DFT results

r²SCAN gives Ti$_3$Hf (P6$_3$/mmc) a unscreened plasma energy of free electrons of 3.64 eV, a lowest plasmon of 9.53 eV, a sunlight absorbed by an opaque piece of 40 %, a daylight through a 10 nm film of 16 %, a width of hyperbolic range of 0.00 eV and a mean interband ε2 from 800 to 2500 nm of 39.